DFT (r2SCAN) predicts that MgAl2O4 [No. 227] (spinel-type structure, shear on the (111) plane in the [11-2] direction, remaining stresses relaxed to zero) (remark: past the first instability in r2SCAN) has an interatomic distance of the most elongated Mg-O neighbor pair at 52.5% applied shear strain of 2.478 angstrom.